Simulation summary

formula  space group  case  method  remark  result
BeHg3S4  Amm2  -  mBEEF  -  volume per atom 22.8 Å3/atom
monoclinic Al8As7Sb  #8  neutral O interstitial, relative to the pure elements, supercell of 48 atoms  DFT (PBEsol)  -  defect formation enthalpy ΔH_f -1.85 eV
tetragonal Fe3Co  #129  (100)-oriented surface, 5.6 Å thick  hybrid DFT (HSE06)  -  calculated energy gap 0.00 eV
tetragonal Co2ZrSi2  #139  As substitutional on Si, substitution level 1/10  PET-MAD-S 1.6 (machine-learned potential)  -  substitution energy 0.47 eV
trigonal KBaVF6  #156  neutral Cu interstitial, simulation box of 27 atoms  DFT (r2SCAN)  -  total magnetization of the cell 7 μB; max. atomic spin moment m_s 2.020 μB
trigonal SrCa2N2  #164  (11-20)-oriented surface, 11.8 Å thick  r2SCAN+rVV10  -  electron affinity 1.98 eV
monoclinic FrRbO4  #12  (010)-oriented surface, 8.5 Å thick  HSEsol  doubtful: it includes the strain energy of another functional's geometry  γ_surf 0.07 J m-2
rhombohedral La4Ti3O12  #148  In substitutional on Ti (site 2 of 2), substitution level 1/6  DFT (r2SCAN)  -  total magnetization of the cell 1 μB; max. atomic spin moment m_s 0.286 μB